DFT results

crystal & system & method & remark & segregation energy at the most stable site, relative to a substitutional site in bulk Rh (negative = favorable segregation) [eV] \\
\hline
Cl at the Σ3 (112)[1-10] symmetric tilt grain boundary in fcc Rh & one solute atom per 0.71 nm² & DFT (r2SCAN) & this method missed its lab check & -1.16 \\